{"compound": "the transition state of the gas-phase protolysis BBr2OH + H2O → BBr(OH)2 + HBr", "system": "singlet path", "method": "ωB97X-D3(BJ)", "H-Br distance (forming bond) [Å]": 1.80, "H-Br Mayer bond order (forming bond)": 0.44}